Simulation summary

Calculations on AuSbS2 (Pnma) (at 3 GPa) with optPBE-vdW yield a median photon energy of the optical transitions of 2.978 eV.